Computed values

crystal	symmetry	case	method	remark	result
alpha-MoO3	Pnma	O vacancy, site 4c at 0.23 0.25 0.03	hybrid DFT (HSE06)	further charges may be stable	emission width at 300 K (hole capture at charge +1) 0.54 eV
Ba3CaSn2	Ibam	(110) surface, ending in half a plane of Ba over Ba	DFT (r2SCAN)	-	empty surface states below conduction bottom 0.21 eV; tensile surface stress averaged over directions 0.5 N/m
C40H26K2O8	C2/c	(100) surface, ending in half a plane of KH over O, from the bulk band edges	hybrid DFT (HSE06)	-	electron affinity 1.38 eV
IrMg3O6	No. 148	(11-20) surface, terminated by a half-occupied layer of Mg, with O beneath, from the bulk band edges	hybrid DFT (HSE06)	-	electron affinity 4.96 eV
beta-MoB2	R-3m	neutral B vacancy, site 6c at 0 0 0.33, B-rich	DFT (r2SCAN)	-	unrelaxed formation energy 0.81 eV; change of net moment 0.0 μB
ZrNiP2	P4/nmm	(100) surface, ending in ZrNiP2 over ZrNiP2	DFT (r2SCAN)	-	surface energy 1.67 J/m²
Cu2MgO4	No. 88	Cu interstitial (Cu_i)	r2SCAN with HSE06 band edges	further charges may be stable	transition level above valence band (+3/+2) 0.39 eV; transition level below conduction band (+3/+2) 1.73 eV; transition level above valence band (+2/+1) 1.28 eV; transition level below conduction band (+2/+1) 0.83 eV
SSeSi	No. 14	(100) surface, Se-terminated, with S beneath, from the bulk band edges	r2SCAN+rVV10	-	electron affinity 3.33 eV
RhZn13	No. 12	(001) surface, Zn-terminated, with Zn and 2 Zn beneath	DFT (r2SCAN)	-	work function 4.11 eV
Mg2SiSe4	Pnma	(100) surface, ending in Mg over 2 Se, from the bulk band edges	hybrid DFT (HSE06)	-	ionization potential 7.00 eV
Ca5MgZn2	No. 140	(110) surface, terminated by a half-occupied layer of Ca2Mg2, with 2 Ca beneath	DFT (r2SCAN)	-	outer atoms move out from slab middle (Ca) -0.09 Å; outer atoms move out from slab middle (Mg) -0.07 Å
CuSTeY	No. 14	-	r2SCAN with HSE06 band edges	-	n type limit below conduction band 0.48 eV
3R-AgAlO2	-	(01-12) surface, O-terminated, with AgAl beneath, from the bulk band edges	hybrid DFT (HSE06)	-	electron affinity 3.38 eV
Ca3CrN3	No. 63	(001) surface, Ca3CrN3-terminated, with Ca3CrN3 beneath	DFT (r2SCAN)	-	outer atoms move out from slab middle (Ca) -0.01 Å; outer atoms move out from slab middle (Cr) -0.05 Å; outer atoms move out from slab middle (N) -0.07 Å
Ag2MgS4Sn	No. 111	N on the S site (N_S)	hybrid DFT (HSE06)	-	transition level above valence band (0/-1) 0.75 eV; transition level below conduction band (0/-1) 0.85 eV
ScSi	Pnma	(001) surface, ending in Sc over Si	DFT (r2SCAN)	-	outer atoms move out from slab middle (Sc) -0.12 Å